Computed values

PET-OMAD-S (machine-learned potential) gives Sc6Sb2PS3 [C2/m] a shear modulus (Hill average) of 48.66 GPa, a Young's modulus (Hill average) of 122.5 GPa, a Poisson's ratio (Hill average) of 0.259, a longitudinal speed of sound in a polycrystal of 5.758 km/s, a transverse speed of sound in a polycrystal of 3.286 km/s and an elastic Debye temperature of 402.8 K.